Computed values

Na2LiTlI4 [Cmmm], +1% biaxial strain in the (010) plane
functional: PBEsol
computed smallest direct gap: 3.199 eV